Computed values

Crystal	System	Theory	Frequency below which heat is carried in 100 nm grains (50%) [cm-1]	Frequency below which heat is carried in 100 nm grains (90%) [cm-1]
sodalite-type Cd4Al6O12S	temperature: 300 K	DFT (r2SCAN)	62	293